Computed values

1. KInS (Pnma): DFT-r2SCAN volume per atom 27 Å^3/atom
2. TlGaSSe (P63mc), ε_biax = +2.4% in the (0001) plane: r2SCAN+D3(BJ) computed minimum direct band gap 0.374 eV